Calculated properties

crystal, symmetry, system, functional, remark, result
orthorhombic Hf2ZrN, "Pnna, #52", "neutral v_N, 32-atom cell", r²SCAN+SOC, -, DOS within ~0.4 eV of EF 0.590 states/eV per atom
rhombohedral Sc4Ir2Rh, "R-3m, #166", "(0001)-oriented surface, 21.9 Å film", r²SCAN+D3(BJ)-ATM+SOC, -, surface energy per unit area 1.35 J m-2
monoclinic Rh4NiZn, "C2/m, #12", "(010)-oriented surface, 15.7 Å film", r²SCAN, -, surface energy per unit area 2.60 J m-2
tetragonal BaAg2GaSn, "P4/nmm, #129", "(100)-oriented surface, 9.5 Å film", vdW-DF3-opt2, -, work function φ 3.75 eV
rhombohedral Ga2AlAs3, "R3, #146", "Sn_Al (site 1 of 2), 1 in 8", LDA, -, calculated largest energy gap near the Fermi level 0.468 eV; calculated E_gap (HOMO-LUMO) 0.000 eV
tetragonal FrLiPo, "P4/nmm, #129", -, PET-MAD-S 1.6 (machine-learned potential), -, softest optical mode frequency at q = 0 (negative if unstable) 31.14 cm-1
rhombohedral VZn3Ga3, "R-3m, #166", "Al_Zn, 1 in 12", PBEsol, -, DOS within ~0.4 eV of EF 0.326 states/eV per atom
orthorhombic TiPt5, "Cmmm, #65", -, MEAM (force field), -, softest optical mode frequency at q = 0 (negative if unstable) 104.9 cm-1
Pd8Au3, -, "(100) film, about 8 Å thick ({510} on the underlying cubic axes), with Pt for the outermost Pd", r²SCAN, -, work function φ 5.25 eV
LaO2, Amm2, "(010) surface, 5.6 Å film", HISS, -, EA 1.69 eV
WReS2Se2, Cm, -, r²SCAN+rVV10, doubtful: it includes the strain energy of another functional's geometry, formation enthalpy -0.53 eV/atom
hexagonal Pd5Zn, "P-62m, #189", -, r²SCAN, -, lattice parameter a 4.756 Å; lattice parameter c 4.503 Å